First-principles data

Q: What does GGA-PBEsol give for the (0001) surface of Co2Pt3Ni (P-3m1) (12.9 Å film) (remark: doubtful)?
A: The spin polarization near the Fermi level is -65.73 %.

Q: What does r²SCAN give for La substituting for V in VPd3 (Pm-3m) (1 in 8)?
A: The spin polarization near the Fermi level is 56.37 % and the maximum site-projected spin moment is 1.808 μB.

Q: What does HSE give for V substituting for Ta in TaPdCu4 (F-43m) (1 in 4)?
A: The spin polarization near the Fermi level is 2.42 %, the net spin magnetic moment per cell is 2.41 μB and the maximum site-projected spin moment is 2.500 μB.

Task: estimate the GGA-PBEsol result for CuNi5 (110) (P4/mmm) (3.5-Å-thick slab) (remark: doubtful).
Answer: spin polarization near the Fermi level -79.98 %

Q: What does r²SCAN give for a substitutional Sb impurity at the Co site in IrCoF6 (R-3) (sublattice concentration 1/4)?
A: The spin polarization near the Fermi level is -77.29 %, the net spin magnetic moment per cell is 12 μB and the maximum site-projected spin moment is 2.815 μB.

Q: What does r²SCAN+rVV10 give for a substitutional Re impurity at the Mn site in Ge2MnSe4 (R-3m) (sublattice concentration 1/4) (remark: doubtful: two programs disagree under rVV10)?
A: The spin polarization near the Fermi level is 31.16 % and the net spin magnetic moment per cell is 13.15 μB.

Task: estimate the optPBE-vdW result for a substitutional Bi impurity at the Fe site in SnNiFeO4 (Imma) (sublattice concentration 1/4).
Answer: spin polarization near the Fermi level -24.76 %, net spin magnetic moment per cell 4.867 μB and maximum site-projected spin moment 3.434 μB

Q: What does HSE12 give for a thin film exposing the (10-10) face of CuPt2SrSi2 (around 11 Å in thickness, indices relative to the ordered structure's axes, outermost Pt exchanged for Co) (remark: doubtful)?
A: The spin polarization near the Fermi level is -15.32 %.

Task: estimate the optPBE-vdW result for Al substituting for Ga in Ti6Ga2C (Fm-3m) (1 in 8) (remark: doubtful: the average over energy may be far from the value at the Fermi level itself, and can even change the other way).
Answer: spin polarization near the Fermi level -3.09 %

Task: estimate the HSE result for Ni7Pd (Fm-3m) (remark: doubtful: the average over energy may be far from the value at the Fermi level itself, and can even change the other way).
Answer: spin polarization near the Fermi level -50.48 %

Task: estimate the MS-B86bl result for a substitutional Fe impurity at the Cu site in CuPd7 (Fm-3m) (sublattice concentration 1/4).
Answer: spin polarization near the Fermi level -21.90 % and maximum site-projected spin moment 3.533 μB

Q: What does r²SCAN give for a substitutional Mn impurity at the Cu site (site 6 of 7) in Cu7Ni5 (P3m1) (Mn doping level: 14.3%) (remark: doubtful)?
A: The spin polarization near the Fermi level is -53.40 %.

Task: estimate the r²SCAN result for MnMgP (100) (P4/nmm) (7.4-Å-thick slab) (remark: doubtful).
Answer: spin polarization near the Fermi level 7.81 %

Task: estimate the vdW-DF2 result for Ti substituting for Zr in Mg2ZrNi9 (R-3m) (1 in 4) (remark: doubtful).
Answer: spin polarization near the Fermi level -0.45 %, net spin magnetic moment per cell 0.245 μB and maximum site-projected spin moment 0.008 μB

Task: estimate the r²SCAN result for TlVF2 (11-20) (R-3m) (8.2-Å-thick slab).
Answer: spin polarization near the Fermi level 21.02 % and maximum site-projected spin moment 2.423 μB

Task: estimate the r²SCAN result for MnSrSb2 (P4/nmm) (remark: not the ground state; doubtful).
Answer: spin polarization near the Fermi level -37.23 %

Q: What does HISS give for AlPtCoIr (110) (P4mm) (3.9-Å-thick slab) (remark: doubtful)?
A: The spin polarization near the Fermi level is 14.40 %.

Task: estimate the r²SCAN result for Sn2TiIn3O6 (C2/m) (remark: doubtful).
Answer: spin polarization near the Fermi level -5.65 %

Task: estimate the v2-sregTM result for EuCdSn (P63mc).
Answer: spin polarization near the Fermi level 95.17 % and maximum site-projected spin moment 6.535 μB

Task: estimate the r²SCAN result for a substitutional Cr impurity at the W site (site 1 of 2) in Ir5W4Mg (P4/mmm) (sublattice concentration 1/16).
Answer: spin polarization near the Fermi level -2.91 % and maximum site-projected spin moment 2.014 μB

Task: estimate the HSE result for a thin film exposing the (10-10) face of CuHf6Te2 (around 13 Å in thickness, indices relative to the ordered structure's axes, outermost Hf exchanged for Ti).
Answer: spin polarization near the Fermi level 24.78 % and maximum site-projected spin moment 1.369 μB

Q: What does GGA-PBEsol give for a thin film exposing the (001) face of Al12Cr (ca. 8 Å thick, outermost aluminum exchanged for zinc) (remark: doubtful)?
A: The spin polarization near the Fermi level is -6.48 %.

Task: estimate the GGA-PBEsol result for CeMg2Si2 (P4/mmm).
Answer: spin polarization near the Fermi level 30.87 % and maximum site-projected spin moment 0.368 μB

Q: What does HSE12s give for Zr10FeSb5 (C2) (remark: doubtful: the cells may be in different spin or electronic states, so their differences needn't come from the stated change)?
A: The spin polarization near the Fermi level is -6.61 %.